crystal, symmetry, case, theory, remark, result
monoclinic zirconia, No. 14, "Cr(Zr), charge -1, spin 3/2, about C1 symmetry, nucleus: Zr with 7 O at 2.05 to 2.27 Å, 3.12 Å from the atom with the most spin", DD-PBE0 on HSE06 geometries, hardly checked against measurements for such a metal; the isotropic part lacks core polarization, "b(⁹¹Zr) (axial hf coupling, A∥ = a + 2b) -0.39 MHz"
the reaction Ir(MeCp)(chd)* → Ir(MeCp)* + chd* on Ir(111) precovered with 1.2 (MeCp) per nm², -, "1.61 nm² cell, chd: 1,3-cyclohexadiene", RPBE//rev-vdW-DF2, "the path may rise further; any barrier to entering the layer is left out; only an estimate, as no saddle converged", apparent activation energy relative to the gas-phase reactant 2.21 eV
a single Hf adatom on bare α-Al2O3(0001), -, -, r²SCAN+rVV10, "this method missed its lab check on metal adatoms; the adatom is metastable, as it's lower once it enters or rearranges the surface", adatom binding energy relative to the free atom (negative = bound) -4.522 eV
YAG (Y3Al5O12), Ia-3d, "Pb on Al's site, on the 16a site with 6 O neighbours at a mean 1.92 Å", DD-RSH-CAM, -, "Pb–O nearest-neighbour bond length for charge +1 2.10 Å; off-center distance of the Pb dopant, charge state +1 0.00 Å; Pb–O nearest-neighbour bond length for charge -1 2.35 Å; off-center distance of the Pb dopant, charge state -1 0.00 Å"
amorphous In-Zn oxide (In:Zn = 1:5), -, "O atom (bonded to 4 Zn; 3.67 Å from the defect) at interstitial H (charge -1; as a hydroxyl; nearest metals Zn at 2.4 Å, Zn at 2.6 Å, Zn at 2.7 Å, Zn at 2.9 Å and Zn at 3.0 Å)", r²SCAN, "such values missed their lab check; a learned potential made the glass; it may ionize in a larger cell; metals trap two of the electrons, and in HSE06 such forms are almost never as stable as charge +1", ¹⁷O quadrupole coupling C_Q (eQV_zz/h) -3.30 MHz; EFG asymmetry parameter η 0.43
Pt(CH2)(CH3)2Cp adsorbed on Pt(111), -, -, RPBE//rev-vdW-DF2, "the same calculation in rev-vdW-DF2 missed its lab check; an adsorbate's ring lies on the surface, and has nearly left its metal; some starts fell apart, so it may be short-lived", "ΔEf (vs. Pt(s), CH₄(g), H₂(g)) 10.05 eV"
alpha-quartz SiO2, P3221, "C on Si's site next to Ge on Si's site, net spin 1 μB at charge +1 and 0 μB at charge 0", HSE06, such energies were too low in their lab check, vertical emission energy for radiative capture of an electron by the defect in charge state +1 4.09 eV; vertical photoionisation energy for hole release from charge state +1 3.73 eV
Co (cobalt), No. 225, "free-standing [110] nanowire (d = 0.99 nm), 18 atoms per unit cell", PBEsol, -, "mean change in bond length after relaxation, relative to the as-cut structure -1.4 %; maximum transverse internuclear separation d_max in the wire 9.2 Å"
CH3 adsorbed on Mo/Si-terminated tetragonal MoSi2(110), -, -, detailed balance with unit sticking on RPBE//rev-vdW-DF2, the same calculation in rev-vdW-DF2 missed its lab check on binding energies, log₁₀ of the desorption rate coefficient in s⁻¹ at 200 °C 2.1; log₁₀ of the desorption rate coefficient in s⁻¹ at 300 °C 4.7; log₁₀ of the desorption rate coefficient in s⁻¹ at 400 °C 6.4
F–Si(100)(2×1) with one Si–F bond per dimer atom, -, "surface Si atom (bonded to F and 2 Si, and to C of the adsorbate; 1.4 Å below the adsorbate-free surface's top heavy atom) beside reacted hexafluorobutadiene (split into C4F5 (on Si) and F (on Si)), adsorbate coverage of 0.85 per nm²", PBEsol ΔSCF on r²SCAN+rVV10 geometries, "its lab check passed, but had no case like this; other products may be lower", "Si 2p3/2 core-level binding energy (CLBE, from the surface's pre-adsorption vacuum level, aligned to one measured peak) 107.01 eV; Si 2p3/2 relative binding energy (substrate line set to zero) 1.38 eV"
"OH/H-terminated Ge(100)-(2×1) (one of each per dimer, all OH on the same side of the dimer row)", -, "band of the antisymmetric N-C stretch of CH3 bonded to N (3 modes per cell) at the reacting site after the step O-H* + Hf(NMe2)4 → O-Hf(NMe2)3* + HNMe2, A_cell = 1.3 nm²", PBEsol, another conformer than in r2SCAN+rVV10; the product may have lower forms, mean internuclear distance r of the bonds taking part in the stretch 1.448 Å
4H-silicon carbide, No. 186, "O(C)-Al(Si), 4H polytype, charge 0, spin 1/2, on the hexagonal site of C and the quasi-cubic site of Si, about C1 symmetry, nucleus: Al with 1 O at 1.94 Å and 3 C at 1.95 to 1.97 Å, part of the defect, 3.31 Å from the atom with the most spin", r²SCAN on HSE06 geometries, -, ²⁷Al quadrupolar coupling constant 16.5 MHz; atomic spin population (Voronoi partitioning) 0.020 electrons